DFT results

* rhombohedral Y4MgZn2Ga (space group No. 166): r²SCAN ε2^inter(0.5 eV) 19, ε2^inter(0.75 eV) 9.4, ε2^inter(1 eV) 14, ε2^inter(1.25 eV) 20, ε2^inter(1.5 eV) 20, ε2^inter(2 eV) 20
* orthorhombic Sc3ZnC4 (space group No. 71): r²SCAN ε2^inter(0.5 eV) 34, ε2^inter(0.75 eV) 27, ε2^inter(1 eV) 23, ε2^inter(1.25 eV) 24, ε2^inter(1.5 eV) 12, ε2^inter(2 eV) 11